First-principles data

DFT-r2SCAN predicts that a S-for-O substitution in lithium cuprate (Li2CuO2) in C2/m (1 in 12) has a net spin moment of the cell of 6 μB and a largest spin moment on one atom of 0.643 μB.

DFT-PBEsol gives a F-for-O substitution (3-fold site) in grattarolaite (Fe3PO7) (14.3% F) (remark: not the ground state) a net spin moment of the cell of 14 μB and a largest spin moment on one atom of 3.551 μB.

DFT-r2SCAN gives Sn substituting for Y in delafossite YCuO2 in R-3m (1 in 7) a net spin moment of the cell of 1 μB and a largest spin moment on one atom of 0.306 μB.

vdW-DF2 predicts that a neutral Pb monovacancy in a sheet of In2PbF4 (28-atom cell) (remark: doubtful) has a net spin moment of the cell of 0.349 μB and a largest spin moment on one atom of 0.088 μB.

TASK predicts that a Cu-for-Sn substitution in 4H-tin disulfide in P63mc (1 in 8) has a net spin moment of the cell of 1 μB and a largest spin moment on one atom of 0.275 μB.

DFT-r2SCAN predicts that Ge substituting for As in thortveitite-type Ca2As2O7 in C2/m (1 in 6) has a net spin moment of the cell of 1 μB and a largest spin moment on one atom of 0.657 μB.

DFT-PBEsol gives a neutral Si monovacancy (site 1 of 3) in Ca2CoPt3Si4 in P-4m2 (30-atom cell) (remark: doubtful) a net spin moment of the cell of 1.374 μB.

DFT-HSE06 predicts that a neutral O interstitial in TbRuGa3 in Pm-3m (30-atom cell) has a net spin moment of the cell of 36.57 μB and a largest spin moment on one atom of 6.062 μB.

PBEsol+SOC predicts that Hf substituting for Zn in ilmenite-type ZnTiO3 in R-3 (25% Hf) has a net spin moment of the cell of 1.998 μB, a largest spin moment on one atom of 0.553 μB and a largest orbital moment on one atom, in size of 0.016 μB.

r2SCAN+SOC predicts that an O-for-N substitution (site 1 of 3) in Mg2TiSiN4 in Pmn21 (1 in 16) has a net spin moment of the cell of 0.970 μB, a largest spin moment on one atom of 0.773 μB and a largest orbital moment on one atom, in size of 0.018 μB.

DFT-r2SCAN predicts that an Au-for-Te substitution in tellurium trioxide (TeO3) in R-3c (12.5% Au) has a net spin moment of the cell of 1 μB and a largest spin moment on one atom of 0.117 μB.

DFT-r2SCAN predicts that a neutral Rb interstitial in RbNaTeBr6 in P312 (27-atom cell) has a net spin moment of the cell of 1 μB and a largest spin moment on one atom of 0.147 μB.

DFT-r2SCAN gives a neutral H interstitial defect in B-tantala (28-atom cell) a net spin moment of the cell of 1 μB and a largest spin moment on one atom of 0.365 μB.

DFT (LDA) predicts that a Sr-for-W substitution in huanzalaite (magnesium tungstate) (1 in 8) has a net spin moment of the cell of 4 μB and a largest spin moment on one atom of 0.792 μB.

DFT-r2SCAN gives a neutral O monovacancy (site 3 of 3) in vanadium(V) oxide (V2O5) in Fdd2 (28-atom cell) a net spin moment of the cell of 2 μB and a largest spin moment on one atom of 0.879 μB.

DFT-r2SCAN gives a Cr-for-Ag substitution in delafossite silver aluminate in R-3m (14.3% Cr) a net spin moment of the cell of 5 μB.

LAK gives a neutral Cr-on-Mg antisite in MgScCrS4 in Imma (28-atom cell) a net spin moment of the cell of 16 μB and a largest spin moment on one atom of 3.559 μB.

DFT-PBEsol gives a neutral I vacancy in Ba2H3I in P-3m1 (24-atom cell) a net spin moment of the cell of 1 μB and a largest spin moment on one atom of 0.012 μB.

HLE17 predicts that a Zr-for-Ta substitution in calcium pyrotantalate (Ca2Ta2O7) in C2/m (1 in 6) has a net spin moment of the cell of 0.998 μB and a largest spin moment on one atom of 0.431 μB.

DFT-r2SCAN predicts that a Cd-for-In substitution (next to 4 As) in In5As3S3 in Pm (1 in 15) (remark: doubtful) has a net spin moment of the cell of 0.497 μB and a largest spin moment on one atom of 0.068 μB.

BEEF-vdW predicts that a vanadium-for-Sb substitution in Sb2Se2Te in R-3m (1 in 14) has a net spin moment of the cell of 2 μB and a largest spin moment on one atom of 2.092 μB.

r2SCAN+rVV10 gives a Si-for-Bi substitution (site 2 of 3) in nevskite (bismuth monoselenide) in P-3m1 (5.56% Si) (remark: doubtful: the moment doesn't fit the electron count, so bands are partly filled on this k-mesh) a net spin moment of the cell of 0.556 μB and a largest spin moment on one atom of 0.067 μB.

DFT-r2SCAN predicts that Pb substituting for Tl in CsHgTlCl6 in P312 (1 in 6) has a net spin moment of the cell of 1 μB and a largest spin moment on one atom of 0.212 μB.

DFT-r2SCAN gives a Ga-for-Hg substitution in Hg2ZnS3 in C2 (12.5% Ga) a net spin moment of the cell of 0.977 μB and a largest spin moment on one atom of 0.173 μB.